Simulation summary

When Mo1 Ta1 W1 (space group I4mm) is calculated with r2SCAN+SOC, the average DOS within approximately ±0.4 eV of the Fermi level is 0.406 states/eV per atom.
We ran GGA-PBEsol on a sheet of C1 Si7 (remark: doubtful: the cell and its end members may not have kept one structure) and found that its energy of mixing E_mix from carbon and silicon in the same sheet form is 164.5 meV per atom.